First-principles data

Calculations on AuSn₅Sb₄ (I4/mmm) with DFT-PBEsol yield a density of electronic states g(E) within roughly 0.4 eV on either side of the Fermi level of 0.494 states/eV per atom.

With HISS, we obtain for a neutral Ca-site vacancy (13-fold site) in Ca₅In₂ (C2/c) (28-atom supercell) a density of electronic states g(E) within roughly 0.4 eV on either side of the Fermi level of 0.572 states/eV per atom.